Hg$_{2}$SCl$_{2}$ (space group No. 122) by DFT (r2SCAN) -> total magnetic moment per atom 0.00 Bohr magnetons per atom
ZrGa2Al (space group I4/mmm) by DFT (r2SCAN) -> compression modulus 108 GPa
InBa$_{2}$SbSe$_{5}$ (space group No. 36), (112) slab by r2SCAN+rVV10 -> surface energy per unit area 0.59 J/m²
(111) facet of Ir (300 °C, 100 Pa) by PBE -> minimum site-exchange energy with the second layer 0.00 eV, barrier for the reaction of atomic oxygen with atomic hydrogen 1.05 eV, barrier height for OH + H 0.53 eV, log10(cleaning time/s) -3.60